Calculated properties

When Sc2O3 in #206 (lattice fixed to that of Y2O3) is calculated with DFT-PBEsol, the average nearest-neighbor distance is 2.126 Å and the average nearest-neighbor distance at the 6-coordinate Sc site is 2.251 Å.
When a two-dimensional (2D) nanosheet of ZrSnSe4 is calculated with DFT-PBEsol, the average nearest-neighbor distance is 2.683 Å, the vertical distance between the top and bottom atoms is 3.201 Å, the unit cell dimension a is 3.699 Å, the cell parameter along the b axis is 6.687 Å and the average nearest-neighbor distance at the 6-coordinate Zr site is 2.683 Å.
When LuBiSc2O6 in #123 (lattice fixed to that of LuBiAl2O6) is calculated with DFT (LDA), the average nearest-neighbor distance is 1.976 Å and the average nearest-neighbor distance at the 6-coordinate Sc site is 1.839 Å.
When a two-dimensional (2D) nanosheet of BiSbSe2Te (uniaxial ε = +1% along the shortest lattice translation) is calculated with DFT-PBEsol, the average nearest-neighbor distance is 2.882 Å, the vertical distance between the top and bottom atoms is 7.160 Å, the shortest Te–X distance (X in the first shell) is 3.129 Å, the distance from tellurium to the furthest atom in its first coordination sphere is 3.214 Å and the in-plane transverse strain is -0.301 %.